Simulation summary

r2SCAN gives a freestanding 1.1 nm thick membrane with (111) surface orientation, made of elemental rhodium (Rh) [Fm-3m] (5 atomic layers thick, top surface covered by an ordered oxygen overlayer at 8 atoms nm⁻²) (remark: not checked against measurements; magnetic here, unlike the bulk, perhaps spuriously) an adsorption energy per O atom (against ½ O2, negative if bound, without zero-point energy) of -2.01 eV.

r2SCAN gives a freestanding 1.17 nm thick membrane with (010) surface orientation, made of nickel monosilicide (NiSi) [Pnma] (7 atomic layers thick, top surface covered by an ordered oxygen overlayer at 3.5 atoms nm⁻²) (remark: not checked against measurements) an adsorption energy per O atom (against ½ O2, negative if bound, without zero-point energy) of -3.72 eV.

RPBE on rescaled r²SCAN geometries gives a freestanding 1.07 nm thick membrane with (111) surface orientation, made of nickel monoaluminide (NiAl) [Pm-3m] (13 atomic layers, Al-terminated on both sides, ordered O adlayer of 7.1 atoms/nm² on the top surface) (remark: not checked against measurements) an adsorption energy per O atom (against ½ O2, negative if bound, without zero-point energy) of -2.53 eV.

r2SCAN gives a freestanding 2.95 nm thick membrane with (110) surface orientation, made of ruthenium monoaluminide (RuAl) [Pm-3m] (14 atomic layers thick, top surface covered by an ordered oxygen overlayer at 7.9 atoms nm⁻²) (remark: not checked against measurements; magnetic here, unlike the bulk, perhaps spuriously) an adsorption energy per O atom (against ½ O2, negative if bound, without zero-point energy) of -3.30 eV.

PBEsol on rescaled r²SCAN geometries predicts that a freestanding 0.61 nm thick membrane with (100) surface orientation, made of scandium trialuminide (Al3Sc) [Pm-3m] (3 atomic layers, Al-terminated on both sides, ordered O adlayer of 6 atoms/nm² on the top surface) (remark: not checked against measurements) has an adsorption energy per O atom (against ½ O2, negative if bound, without zero-point energy) of -3.87 eV.

r2SCAN predicts that a freestanding 0.72 nm thick membrane with (0001) surface orientation, made of tantalum(III) nitride (TaN) [P-6m2] (5 atomic layers, Ta-terminated on both sides, ordered O adlayer of 6.7 atoms/nm² on the top surface) (remark: not checked against measurements; for the clean film: magnetic here, unlike the bulk, perhaps spuriously; for the clean film: not relaxed again in its lowest spin state) has an adsorption energy per O atom (against ½ O2, negative if bound, without zero-point energy) of -5.69 eV.

PBEsol on rescaled r²SCAN geometries predicts that a freestanding 1.75 nm thick membrane with (0001) surface orientation, made of molybdenum monophosphide (MoP) [P-6m2] (11 atomic layers, Mo-terminated on both sides, ordered O adlayer of 5.5 atoms/nm² on the top surface) (remark: not checked against measurements) has an adsorption energy per O atom (against ½ O2, negative if bound, without zero-point energy) of -4.35 eV.

r2SCAN gives a freestanding 1.18 nm thick membrane with (001) surface orientation, made of niobium monoarsenide (NbAs) [I4_1md] (8-atomic-layer slab, asymmetric termination, ordered O adsorption on the Nb-terminated top side at a coverage of 8.3 × 10¹⁴ atoms/cm²) (remark: not checked against measurements; for the clean film: magnetic here, unlike the bulk, perhaps spuriously) an adsorption energy per O atom (against ½ O2, negative if bound, without zero-point energy) of -4.07 eV.

PBEsol on rescaled r²SCAN geometries gives a freestanding 0.68 nm thick membrane with (110) surface orientation, made of tungsten silicide (WSi2) [I4/mmm] (3 atomic layers thick, top surface covered by an ordered oxygen overlayer at 5.6 atoms nm⁻²) (remark: not checked against measurements) an adsorption energy per O atom (against ½ O2, negative if bound, without zero-point energy) of -3.33 eV.

PBEsol on rescaled r²SCAN geometries gives a freestanding 0.61 nm thick membrane with (111) surface orientation, made of cobalt disilicide (CoSi2) [Fm-3m] (6 atomic planes, both surfaces ending in Si 0.77 Å above the adjacent Co plane as cut, ordered O overlayer adsorbed on the upper surface at a coverage of 8.2 atoms nm⁻²) (remark: not checked against measurements) an adsorption energy per O atom (against ½ O2, negative if bound, without zero-point energy) of -2.46 eV.

PBEsol on rescaled r²SCAN geometries predicts that a freestanding 0.64 nm thick membrane with (110) surface orientation, made of IrAl [Pm-3m] (3 atomic layers thick, top surface covered by an ordered oxygen overlayer at 7.9 atoms nm⁻²) (remark: not checked against measurements) has an adsorption energy per O atom (against ½ O2, negative if bound, without zero-point energy) of -2.97 eV.

RPBE on rescaled r²SCAN geometries predicts that a freestanding 2.99 nm thick membrane with (0001) surface orientation, made of elemental ruthenium (Ru) [P6_3/mmc] (14 atomic layers thick, top surface covered by an ordered oxygen overlayer at 7.9 atoms nm⁻²) (remark: not checked against measurements) has an adsorption energy per O atom (against ½ O2, negative if bound, without zero-point energy) of -2.37 eV.

RPBE on rescaled PBEsol geometries gives a free-standing 0.8 nm thick (110) film of CoAl [Pm-3m] (4 atomic layers, with 8.9 O atoms/nm² adsorbed in an ordered layer on the top face) (remark: not checked against measurements) an adsorption energy per O atom (against ½ O2, negative if bound, without zero-point energy) of -3.00 eV.

r2SCAN gives a freestanding 1.17 nm thick membrane with (110) surface orientation, made of elemental tantalum (Ta) [Im-3m] (5 atomic layers thick, top surface covered by an ordered oxygen overlayer at 6.5 atoms nm⁻²) (remark: not checked against measurements) an adsorption energy per O atom (against ½ O2, negative if bound, without zero-point energy) of -5.03 eV.

r2SCAN gives a freestanding 1.84 nm thick membrane with (110) surface orientation, made of copper dialuminide (CuAl2) [I4/mcm] (17-layer slab, Al-terminated on both sides, outermost Al–Al interlayer spacing 1.35 Å before relaxation, ordered O adlayer on the top surface at 4.9 atoms/nm²) (remark: not checked against measurements) an adsorption energy per O atom (against ½ O2, negative if bound, without zero-point energy) of -4.41 eV.